Calculated properties

DFT (r2SCAN) predicts that the (11-20) surface plane of RaGaAs in P3m1 (8.7 Å film) has an electron affinity of 2.79 eV.
rVV10 gives a sheet of MnSnSe4 in P2/m (3 layers) a cleavage energy of 0.43 J/m².
r²SCAN+SOC gives the (11-20) surface plane of LaYAsSb in R3m (6.5 Å film) (remark: doubtful: it includes the strain energy of another functional's geometry) a surface energy of 1.20 J/m².
DFT (r2SCAN) gives the (11-20) surface plane of CuInS2 in R3m (9.7 Å film) a mean distance to the nearest neighbour of 2.312 Å, a distance between the film's outermost nuclei of 8.205 Å and a shortest distance between two atoms of 2.195 Å.
DFT-LDA predicts that the (001) surface plane of Ca3Ga4Si2 in C2/m (16.5 Å film) (remark: doubtful: it includes the strain energy of another functional's geometry) has a surface energy of 0.90 J/m².
DFT (PBEsol) predicts that K5AuO2Te in P4/mmm has a calculated widest gap near the Fermi level of 1.401 eV and a calculated gap between filled and empty levels of 1.401 eV.
BLYP predicts that RuCo2Ni2RhAl6 in Pmm2 (remark: doubtful: it includes the strain energy of another functional's geometry) has a formation energy of -0.69 eV per atom.
DFT (r2SCAN) gives the (001) surface plane of Ti2Sn in I4/mmm (9.0 Å film) a mean distance to the nearest neighbour of 2.833 Å, a distance between the film's outermost nuclei of 7.243 Å and a shortest distance between two atoms of 2.821 Å.